Simulation summary

compound, space group, system, method, result
Au4SeS, R-3m, -, PBEsol, mean density of states in a window of roughly ±0.4 eV centred on EF 0.509 states/eV per atom
CdGeP2, Cm, -, r²SCAN-L, mean density of states in a window of roughly ±0.4 eV centred on EF 0.240 states/eV per atom
Cu4Ge2Se3S3, Pmm2, Pmm2 order with 50% unlike pairs, LDA, mean density of states in a window of roughly ±0.4 eV centred on EF 0.352 states/eV per atom
ScAu4As2, P4_2/mnm, on the lattice of ScCu4As2, LDA, mean density of states in a window of roughly ±0.4 eV centred on EF 0.290 states/eV per atom
CoTi2O4, Fd-3m, -, LDA, mean density of states in a window of roughly ±0.4 eV centred on EF 0.851 states/eV per atom; spin polarization near EF -57.66 %; highest spin magnetic moment among all atomic sites 2.029 μ_B
MgPd2O3, C2/m, -, PBEsol, mean density of states in a window of roughly ±0.4 eV centred on EF 0.388 states/eV per atom
Lu2NO, Fd-3m, -, r2SCAN, mean density of states in a window of roughly ±0.4 eV centred on EF 0.220 states/eV per atom; relative energy E_rel (reference: R-3m ordering) 0.413 meV atom⁻¹
V6NiP, P3, -, r²SCAN+rVV10, mean density of states in a window of roughly ±0.4 eV centred on EF 1.031 states/eV per atom